First-principles data

According to DFT (PBEsol), Sr<sub>3</sub>PSb (Pmmn, no. 59) has an energy of formation of -1.06 eV/atom.
According to optB88-vdW, Fe<sub>3</sub>As (Pm-3m, no. 221) has an energy of formation of 0.05 eV/atom.
At the DFT (PBEsol) level, Ru8Ge (I4/mmm) shows an energy of formation of 0.05 eV/atom.
At the MACE-MPA-0 (machine-learned potential) level, RuCo<sub>3</sub>NiAg<sub>3</sub> (P1, no. 1) (P1 order with 40% unlike pairs) shows an energy of formation of 0.34 eV/atom.
According to DFT (r2SCAN), C<sub>8</sub>H<sub>4</sub>P<sub>2</sub> (P2<sub>1</sub>/c, no. 14) (remark: doubtful: it includes the strain energy of another functional's geometry) has an energy of formation of 0.27 eV/atom.
According to hybrid DFT (HSE06), TaTiPtAl<sub>3</sub> (P-3m1, no. 164) (P-3m1 order with 62% unlike pairs) (remark: doubtful: it includes the strain energy of another functional's geometry) has an energy of formation of -0.74 eV/atom.
According to RPA@r²SCAN, CuSiAsS (R3m) has an energy of formation of -0.40 eV/atom.
According to r²SCAN-L, CTAS (Ca<sub>3</sub>Al<sub>3</sub>Si<sub>2</sub>TaO<sub>14</sub>) has an energy of formation of -3.20 eV/atom.